Simulation summary

At the SevenNet-0 (machine-learned potential) level, SrIrFe [Imma] shows a shear modulus (Hill average) of 27.36 GPa, a Young's modulus (Hill average) of 73.12 GPa, a Poisson's ratio (Hill average) of 0.336, a longitudinal speed of sound in a polycrystal of 3.353 km/s, a transverse speed of sound in a polycrystal of 1.665 km/s and an elastic Debye temperature of 209.1 K. At the PET-OMat-S (machine-learned potential) level, Ta5C4N [R-3m] shows a shear modulus (Hill average) of 145.4 GPa, a Young's modulus (Hill average) of 376.9 GPa, an elastic constant C11 of 503.6 GPa, an elastic constant C12 of 194.0 GPa, an elastic constant C13 of 228.9 GPa and an elastic constant C33 of 460.8 GPa. According to PET-OMAD-S (machine-learned potential), La4Ge2SSe [Cmmm] has a shear modulus (Hill average) of 15.45 GPa, a Young's modulus (Hill average) of 42.91 GPa, a Poisson's ratio (Hill average) of 0.389, a longitudinal speed of sound in a polycrystal of 3.752 km/s, a transverse speed of sound in a polycrystal of 1.601 km/s and an elastic Debye temperature of 177.5 K. At the GGA-PBEsol level, Ca4SSe3 [R-3m] shows a shear modulus (Hill average) of 36.23 GPa, a Young's modulus (Hill average) of 88.89 GPa, an elastic constant C11 of 99.82 GPa, an elastic constant C12 of 27.72 GPa and an elastic constant C13 of 35.13 GPa. According to MACE-MPA-0 (machine-learned potential), TiIrGe [P-62m] has a shear modulus (Hill average) of 73.09 GPa, a Young's modulus (Hill average) of 196.3 GPa, an energy relative to the Pnma structure of 34.58 meV/atom, a Poisson's ratio (Hill average) of 0.343, a longitudinal speed of sound in a polycrystal of 5.204 km/s and a transverse speed of sound in a polycrystal of 2.547 km/s. At the GGA-PBEsol level, lead manganese tungstate (Pb2MnWO6) [P2_1/c] (remark: not the ground state) shows a shear modulus (Hill average) of 34.82 GPa, a Young's modulus (Hill average) of 96.21 GPa, a largest spin moment on one atom of 4.182 μB, a Poisson's ratio (Hill average) of 0.382, a longitudinal speed of sound in a polycrystal of 4.344 km/s and a transverse speed of sound in a polycrystal of 1.901 km/s. According to SevenNet-l3i5 (machine-learned potential), NbVSi3C5 [P3m1] has a shear modulus (Hill average) of 67.00 GPa, a Young's modulus (Hill average) of 179.8 GPa, an elastic constant C11 of 298.9 GPa, an elastic constant C12 of 123.0 GPa, an elastic constant C13 of 132.9 GPa and an elastic constant C33 of 328.1 GPa. At the PET-MAD-S 1.6+D3(BJ) (machine-learned potential) level, double perovskite Cs2NaBiBr6 shows a shear modulus (Hill average) of 10.06 GPa, a Young's modulus (Hill average) of 25.54 GPa, an elastic constant C11 of 38.20 GPa, an elastic constant C12 of 8.56 GPa, an elastic constant C44 of 7.73 GPa and a Poisson's ratio (Hill average) of 0.269. At the optB88-vdW level, LiVPtZn [F-43m] shows a shear modulus (Hill average) of 60.25 GPa, a Young's modulus (Hill average) of 158.3 GPa, an elastic constant C11 of 175.9 GPa, an elastic constant C12 of 124.5 GPa, an elastic constant C44 of 105.4 GPa and a Poisson's ratio (Hill average) of 0.314. At the PET-OMat-S (machine-learned potential) level, HfRh [P4/mmm] (on the lattice of TaRh) shows a shear modulus (Hill average) of 30.99 GPa, a Young's modulus (Hill average) of 89.13 GPa, an elastic constant C11 of 363.0 GPa, an elastic constant C12 of 131.8 GPa, an elastic constant C13 of 212.7 GPa and an elastic constant C33 of 325.1 GPa. At the GGA-PBEsol level, InGaAlSb3 [P3m1] shows a shear modulus (Hill average) of 25.28 GPa, a Young's modulus (Hill average) of 64.60 GPa, an elastic constant C11 of 85.86 GPa, an elastic constant C12 of 32.24 GPa, an elastic constant C13 of 26.73 GPa and an elastic constant C33 of 92.82 GPa. According to PET-MAD-S 1.6 (machine-learned potential), CsMg2Ca2As3 [Pmmm] has a shear modulus (Hill average) of 12.29 GPa, a Young's modulus (Hill average) of 31.48 GPa, a Poisson's ratio (Hill average) of 0.281, a longitudinal speed of sound in a polycrystal of 3.547 km/s, a transverse speed of sound in a polycrystal of 1.959 km/s and an elastic Debye temperature of 205.7 K. According to PET-OMat-S (machine-learned potential), LiTi2C [R-3m] has a shear modulus (Hill average) of 34.19 GPa, a Young's modulus (Hill average) of 86.52 GPa, an elastic constant C11 of 207.7 GPa, an elastic constant C12 of 42.06 GPa, an elastic constant C13 of 14.79 GPa and an elastic constant C33 of 72.68 GPa. According to GGA-PBEsol, Y2Pd2O5 [P4_2/m] (on the lattice of Y2Co2O5) has a shear modulus (Hill average) of 76.67 GPa, a Young's modulus (Hill average) of 207.6 GPa, an elastic constant C11 of 331.6 GPa, an elastic constant C12 of 171.1 GPa and an elastic constant C13 of 179.2 GPa. At the PET-OMat-S (machine-learned potential) level, MnNi7 [Cmmm] shows a shear modulus (Hill average) of 88.84 GPa, a Young's modulus (Hill average) of 228.1 GPa, a Poisson's ratio (Hill average) of 0.284, a longitudinal speed of sound in a polycrystal of 5.791 km/s, a transverse speed of sound in a polycrystal of 3.182 km/s and an elastic Debye temperature of 474.6 K. At the GGA-PBEsol level, In2GaAlO6 [Cm] shows a shear modulus (Hill average) of 57.73 GPa, a Young's modulus (Hill average) of 150.2 GPa, a Poisson's ratio (Hill average) of 0.300, a longitudinal speed of sound in a polycrystal of 5.788 km/s and a transverse speed of sound in a polycrystal of 3.091 km/s. At the r2SCAN+D3(BJ) level, gold monoiodide (AuI) [Cmcm] shows a shear modulus (Hill average) of 7.61 GPa, a Young's modulus (Hill average) of 19.36 GPa and a Poisson's ratio (Hill average) of 0.272. According to PET-OMat-S (machine-learned potential), IrRh3 [Pm-3m] has a shear modulus (Hill average) of 159.3 GPa, a Young's modulus (Hill average) of 398.7 GPa, an elastic constant C11 of 430.5 GPa, an elastic constant C12 of 186.2 GPa, an elastic constant C44 of 190.2 GPa and a Poisson's ratio (Hill average) of 0.252. At the r2SCAN+rVV10 level, alpha-carbon monoxide [P2_13] shows a shear modulus (Hill average) of 1.94 GPa, a Young's modulus (Hill average) of 5.14 GPa, an elastic constant C11 of 5.83 GPa, an elastic constant C12 of 4.33 GPa and an elastic constant C44 of 3.60 GPa. When it is measured, the C11 is 2.41 GPa (α, 61 K, ultrasonic) and the C12 is 1.44 GPa (α, 61 K, ultrasonic). According to rVV10, Ni2BrCl3 [P-1] (P-1 order with 50% unlike pairs) (remark: doubtful: it relaxed to a cell whose proportions differ from the given one's by over 8%) has a shear modulus (Hill average) of 9.97 GPa, a Young's modulus (Hill average) of 26.46 GPa, a highest zone-centre vibration of the computed cell of 346.6 cm⁻¹, an energy relative to the P1 order with 50% unlike pairs of -0.995 meV/atom and a Poisson's ratio (Hill average) of 0.327. At the PET-OMat-S (machine-learned potential) level, YSc4Ir5 [P4/mmm] shows a shear modulus (Hill average) of 62.54 GPa, a Young's modulus (Hill average) of 165.1 GPa, an elastic constant C11 of 218.7 GPa, an elastic constant C12 of 116.3 GPa, an elastic constant C13 of 119.5 GPa and an elastic constant C33 of 227.7 GPa. According to PET-MAD-S 1.6+D3(BJ) (machine-learned potential), Ag2TeI6 [R-3] has a shear modulus (Hill average) of 9.54 GPa, a Young's modulus (Hill average) of 24.28 GPa, an elastic constant C11 of 33.17 GPa, an elastic constant C12 of 12.87 GPa, an elastic constant C13 of 10.06 GPa and an elastic constant C33 of 28.58 GPa. According to MACE-MPA-0 (machine-learned potential), ScCo2Ga4 [R-3m] (on the lattice of ScIr2Ga4) has a shear modulus (Hill average) of 33.87 GPa, a Young's modulus (Hill average) of 85.95 GPa, an elastic constant C11 of 113.5 GPa, an elastic constant C12 of 47.90 GPa, an elastic constant C13 of 27.65 GPa and an elastic constant C33 of 124.8 GPa. According to EAM (force field), Ti5Co7 [P-3m1] has a shear modulus (Hill average) of 48.37 GPa, a Young's modulus (Hill average) of 130.8 GPa, an elastic constant C11 of 234.5 GPa, an elastic constant C12 of 109.5 GPa, an elastic constant C13 of 103.7 GPa and an elastic constant C33 of 223.1 GPa. According to PET-MAD-S 1.6 (machine-learned potential), RhIn2 [Fm-3m] has a shear modulus (Hill average) of 23.57 GPa, a Young's modulus (Hill average) of 65.65 GPa, an elastic constant C11 of 141.5 GPa, an elastic constant C12 of 82.51 GPa, an elastic constant C44 of 20.28 GPa and a Poisson's ratio (Hill average) of 0.393. At the GGA-PBEsol level, InAlSbAs [P3m1] shows a shear modulus (Hill average) of 26.27 GPa, a Young's modulus (Hill average) of 67.85 GPa, an elastic constant C11 of 92.57 GPa, an elastic constant C12 of 39.46 GPa, an elastic constant C13 of 28.37 GPa and an elastic constant C33 of 111.0 GPa. At the PET-OMat-S (machine-learned potential) level, Na2TlBr3 [Immm] shows a shear modulus (Hill average) of 8.10 GPa, a Young's modulus (Hill average) of 21.03 GPa, a Poisson's ratio (Hill average) of 0.298, a longitudinal speed of sound in a polycrystal of 2.568 km/s, a transverse speed of sound in a polycrystal of 1.376 km/s and an elastic Debye temperature of 144.6 K. According to PET-MAD-S 1.6 (machine-learned potential), Rh4Zn3As [I4/mmm] has a shear modulus (Hill average) of 78.23 GPa, a Young's modulus (Hill average) of 203.8 GPa, an elastic constant C11 of 286.9 GPa, an elastic constant C12 of 105.5 GPa, an elastic constant C13 of 125.3 GPa and an elastic constant C33 of 261.4 GPa. At the SevenNet-0 (machine-learned potential) level, KIrTe2 [P-3m1] shows a shear modulus (Hill average) of 13.41 GPa, a Young's modulus (Hill average) of 36.33 GPa, an elastic constant C11 of 69.49 GPa, an elastic constant C12 of 44.06 GPa, an elastic constant C13 of 27.49 GPa and an elastic constant C33 of 50.73 GPa. According to EAM (force field), Ag5Cu4 [I4/mmm] has a shear modulus (Hill average) of 28.98 GPa, a Young's modulus (Hill average) of 80.15 GPa, an elastic constant C11 of 146.7 GPa, an elastic constant C12 of 81.61 GPa, an elastic constant C13 of 111.2 GPa and an elastic constant C33 of 130.0 GPa. At the PET-OMat-S (machine-learned potential) level, LiPt3 [Pm-3m] (on the lattice of ErPt3) shows a shear modulus (Hill average) of 28.03 GPa, a Young's modulus (Hill average) of 72.74 GPa, an elastic constant C11 of 88.34 GPa, an elastic constant C12 of 45.54 GPa, an elastic constant C44 of 33.59 GPa and a Poisson's ratio (Hill average) of 0.297. At the rVV10 level, CF2OS [P2_1/c] shows a shear modulus (Hill average) of 3.43 GPa, a Young's modulus (Hill average) of 9.31 GPa and a Poisson's ratio (Hill average) of 0.358.